{"formula": "Lu6AlGaN2 (lutetium aluminum gallium nitride)", "sg": "Fm-3m", "xc": "r2SCAN", "calculated bandgap energy [eV]": 0.00}
{"formula": "Ti6VMoC4", "sg": "R3m", "xc": "HSE03+SOC", "calculated bandgap energy [eV]": 0.00}
{"formula": "In4AlAs4Sb", "sg": "R3m", "case": "+1.5% shear strain between [1-100] and [11-20]", "xc": "GW (G₀W₀@r²SCAN)", "remark": "doubtful: the result may have an error that comes from the set-up or the analysis", "calculated bandgap energy [eV]": 0.53}
{"formula": "intermetallic SrCaPd2Ga2", "sg": "P-3m1", "case": "in the unit cell of SrCaAu2Ga2", "xc": "HSE06", "calculated bandgap energy [eV]": 0.00}
{"formula": "In4AuSb5 (indium gold antimonide)", "sg": "I-4", "xc": "HSE06", "calculated bandgap energy [eV]": 0.00}
{"formula": "gamma-Ge3N4", "case": "[111] axis strained uniaxially by +3%", "xc": "LDA", "calculated bandgap energy [eV]": 1.63}
{"formula": "ZnHfN2 (zinc hafnium nitride)", "sg": "I-42d", "case": "(001) in-plane biaxial strain of +0.8%", "xc": "r²SCAN+D3(BJ)", "calculated bandgap energy [eV]": 2.55}
{"formula": "Al5P4As", "sg": "I-4m2", "case": "pressure: 1 GPa", "xc": "r2SCAN", "calculated bandgap energy [eV]": 1.81}
{"formula": "FeSi2 (iron silicide)", "sg": "P42/mnm", "case": "in the unit cell of FeGe2", "xc": "r2SCAN", "calculated bandgap energy [eV]": 0.53, "measured": "unstrained FeSi2 (orthorhombic β, Cmce): band gap = 0.85 eV (298 K, direct)"}
{"formula": "Tl2Ga2Se3Te", "sg": "R3m", "case": "(0001) in-plane biaxial strain of +0.8%", "xc": "r²SCAN+D3(BJ)-ATM", "calculated bandgap energy [eV]": 0.24}
{"formula": "CdZn3SeTe3", "sg": "Amm2", "xc": "HISS", "calculated bandgap energy [eV]": 1.50}
{"formula": "Ca4As2ClBr", "sg": "P2/m", "xc": "PBEsol", "calculated bandgap energy [eV]": 1.26}
{"formula": "TlCdAsCl6", "sg": "P312", "case": "in the unit cell of TlCdSbCl6", "xc": "HSE06", "calculated bandgap energy [eV]": 3.96}
{"formula": "Na2TeO4", "sg": "I-42m", "xc": "AM05", "calculated bandgap energy [eV]": 2.93}
{"formula": "CaHfP (calcium hafnium phosphide)", "sg": "P4/nmm", "xc": "LDA", "calculated bandgap energy [eV]": 0.00}
{"formula": "IrB (iridium boride)", "sg": "P-6m2", "xc": "HSEsol", "calculated bandgap energy [eV]": 0.00}